First-principles data

With GW (G0W0 from r2SCAN), we obtain for Au2BrI (space group Cmme) a computed widest gap near the Fermi level of 2.390 eV and a computed gap between filled and empty levels of 2.390 eV. With PBEsol, we obtain for CoMn2Fe6 (space group R-3, No. 148) a shear modulus (Hill average) of 111.0 GPa, a Young's modulus (Hill average) of 287.3 GPa, a highest zone-centre vibration of the computed cell of 309.8 cm⁻¹, a largest spin moment on one atom of 2.140 μB, an energy of mixing from Fe2Co and Fe2Mn in the P-3m1 structure of 7.514 meV/atom and a Poisson's ratio (Hill average) of 0.295. Calculations on a tin substitutional on aluminum (site 2 of 2) in D022 niobium trialuminide (space group I4/mmm, No. 139) (1 in 27) with MS-B86bl (remark: doubtful: it includes the strain energy of another functional's geometry) yield a substitution energy of 0.84 eV. Calculations on AlPtHfLi (space group F-43m, No. 216) with HSE06 yield a computed widest gap near the Fermi level of 1.858 eV and a computed gap between filled and empty levels of 1.858 eV. With HSEsol, we obtain for epsilon-FeSi-type nickel monosilicide a density of states within about 0.4 eV of the Fermi level of 0.243 states/eV per atom. With r2SCAN, we obtain for a barium substitutional on strontium in Al2InMgSr (space group Imm2, No. 44) (1 in 9) a lattice constant a of 4.520 Å, a lattice constant b of 4.583 Å, a lattice constant c of 12.10 Å, a mean distance from the doped site to its 16 nearest neighbours of 3.656 Å and a change in volume per atom of 0.753 %. With r2SCAN, we obtain for the (100) surface plane of AuScBa (space group P4/nmm, No. 129) (14.5 Å film) a surface energy of 0.73 J/m2. With r2SCAN, we obtain for ordered Sc0.625Al0.375N (space group P-4, No. 81) a computed widest gap near the Fermi level of 2.898 eV and a computed gap between filled and empty levels of 2.898 eV. Calculations on Ag substituting for Cd (site 3 of 3) in Rb2Cd5As4 (space group Cmcm) (1 in 20) with vdW-DF2 yield a substitution energy of 0.63 eV. Calculations on a lutetium substitutional on yttrium (14-fold site) in Ir3Y5 (space group P6_3/mcm, No. 193) (1 in 20) with BEEF-vdW (remark: doubtful: it includes the strain energy of another functional's geometry) yield a substitution energy of -0.14 eV. Calculations on a (010) film of Y2Ni2Sn (about 11 Å thick, with Pt for the outermost Ni) with HISS yield a work function of 3.94 eV. With r2SCAN, we obtain for the (100) surface plane of Ir2Ti2Y (space group I4/mmm, No. 139) (8.4 Å film) a density of states within about 0.2 eV of the Fermi level of 1.214 states/eV per atom.